{"formula": "6R-TaS2", "sg": "No. 160", "case": "C at the S position (site 3 of 4), 1 out of 16", "xc": "vdW-DF-C09", "density of states within about 0.4 eV of the Fermi level [states/eV per atom]": 0.412}
{"formula": "TiMo2Al intermetallic", "sg": "No. 216", "case": "Ga at the Al position, 1 out of 16", "xc": "hybrid DFT (HSE06)", "density of states within about 0.4 eV of the Fermi level [states/eV per atom]": 0.742}
{"formula": "hafnium tungsten nitride HfWN2", "sg": "No. 174", "xc": "BLYP", "density of states within about 0.4 eV of the Fermi level [states/eV per atom]": 0.171}
{"formula": "Heusler GaMnCo2", "case": "Ni at the Co position, 1 out of 16", "xc": "DFT (r2SCAN)", "density of states within about 0.4 eV of the Fermi level [states/eV per atom]": 0.710, "spin polarisation near the Fermi level [%]": 10.18, "net spin moment of the cell [μB]": 35.76, "largest spin moment on one atom [μB]": 3.093}